compound & system & theory & remark & highest Γ-point phonon frequency [cm^-1] \\
\hline
GaSe & freestanding sheet, -1.5% uniaxial strain in its plane, at right angles to a shortest lattice vector & r2SCAN+D3(BJ)-ATM & without LO-TO splitting & 313 \\